DFT-PBEsol predicts that RuCu2 [I4/mmm] has a ρλ figure of merit for basal-plane transport of 4.808 10⁻¹⁶ Ω m² and a ρ × λ parallel to the c axis of 16.71 10⁻¹⁶ Ω m².
DFT-r2SCAN gives L11 PtPd [R-3m] a ρλ figure of merit for basal-plane transport of 4.294 10⁻¹⁶ Ω m² and a ρ × λ parallel to the c axis of 5.053 10⁻¹⁶ Ω m².
DFT-PBEsol predicts that D022 Ni3Mo [I4/mmm] has a ρλ figure of merit for basal-plane transport of 6.476 10⁻¹⁶ Ω m², a ρ × λ parallel to the c axis of 25.78 10⁻¹⁶ Ω m², a Poisson's ratio (Hill) of 0.319, a speed of sound (longitudinal, polycrystalline) of 6.394 km s⁻¹, a transverse sound velocity v_t of the polycrystalline aggregate of 3.300 km s⁻¹ and an elastic Debye temperature θ_D of 488.1 K.
DFT-r2SCAN predicts that Zr2Zn [I4/mmm] has a ρλ figure of merit for basal-plane transport of 10.48 10⁻¹⁶ Ω m² and a ρ × λ parallel to the c axis of 17.21 10⁻¹⁶ Ω m².
DFT-r2SCAN predicts that TaCu3 [P-6m2] has a ρλ figure of merit for basal-plane transport of 7.300 10⁻¹⁶ Ω m² and a ρ × λ parallel to the c axis of 13.39 10⁻¹⁶ Ω m².
DFT-r2SCAN predicts that MgPt2In [P4/mmm] has a ρλ figure of merit for basal-plane transport of 17.14 10⁻¹⁶ Ω m² and a ρ × λ parallel to the c axis of 7.538 10⁻¹⁶ Ω m².
DFT-r2SCAN predicts that Sc2SbTe [R-3m] has a ρλ figure of merit for basal-plane transport of 16.05 10⁻¹⁶ Ω m² and a ρ × λ parallel to the c axis of 19.26 10⁻¹⁶ Ω m².
DFT-r2SCAN gives AlZr2Hf [I4/mmm] a ρλ figure of merit for basal-plane transport of 10.91 10⁻¹⁶ Ω m² and a ρ × λ parallel to the c axis of 31.37 10⁻¹⁶ Ω m².
WC gives Pt [Fm-3m] (+2% uniaxial strain along [001]) a ρλ figure of merit for basal-plane transport of 3.479 10⁻¹⁶ Ω m², a ρ × λ parallel to the c axis of 3.555 10⁻¹⁶ Ω m², an E(ε) − E(0) of 2.713 meV atom⁻¹ and a σ (uniaxial, tension positive) of 2.416 GPa.
DFT-r2SCAN predicts that Ag2ZnIn [R3m] has a ρλ figure of merit for basal-plane transport of 9.956 10⁻¹⁶ Ω m² and a ρ × λ parallel to the c axis of 11.77 10⁻¹⁶ Ω m².
DFT-r2SCAN gives ZnHfAl [I4mm] a ρλ figure of merit for basal-plane transport of 9.421 10⁻¹⁶ Ω m² and a ρ × λ parallel to the c axis of 25.09 10⁻¹⁶ Ω m².
DFT-PBEsol gives SrYAu2Ga2 [P-3m1] a ρλ figure of merit for basal-plane transport of 15.74 10⁻¹⁶ Ω m², a ρ × λ parallel to the c axis of 17.98 10⁻¹⁶ Ω m², a Poisson's ratio (Hill) of 0.270, a speed of sound (longitudinal, polycrystalline) of 3.647 km s⁻¹, a transverse sound velocity v_t of the polycrystalline aggregate of 2.047 km s⁻¹ and an elastic Debye temperature θ_D of 241.2 K.
DFT-PBEsol predicts that AsTe2 [P-3m1] has a ρλ figure of merit for basal-plane transport of 7.665 10⁻¹⁶ Ω m² and a ρ × λ parallel to the c axis of 6.344 10⁻¹⁶ Ω m².
DFT-PBEsol gives Pd3Se2 [R32] a ρλ figure of merit for basal-plane transport of 21.62 10⁻¹⁶ Ω m², a ρ × λ parallel to the c axis of 21.88 10⁻¹⁶ Ω m², a Poisson's ratio (Hill) of 0.355, a speed of sound (longitudinal, polycrystalline) of 4.230 km s⁻¹, a transverse sound velocity v_t of the polycrystalline aggregate of 2.004 km s⁻¹ and an elastic Debye temperature θ_D of 254.6 K.
DFT-PBEsol predicts that CaF2-type cobalt disilicide (+1% biaxial strain in the (001) plane) has a ρλ figure of merit for basal-plane transport of 9.102 10⁻¹⁶ Ω m², a ρ × λ parallel to the c axis of 9.607 10⁻¹⁶ Ω m², an E(ε) − E(0) of 1.829 meV atom⁻¹ and an average in-plane normal stress (+ tensile, − compressive) of 2.328 GPa.
DFT-PBEsol predicts that Zr2Hf2O [P4/mmm] has a ρλ figure of merit for basal-plane transport of 10.71 10⁻¹⁶ Ω m², a ρ × λ parallel to the c axis of 10.46 10⁻¹⁶ Ω m², a Poisson's ratio (Hill) of 0.277, a speed of sound (longitudinal, polycrystalline) of 4.824 km s⁻¹, a transverse sound velocity v_t of the polycrystalline aggregate of 2.680 km s⁻¹ and an elastic Debye temperature θ_D of 339.5 K.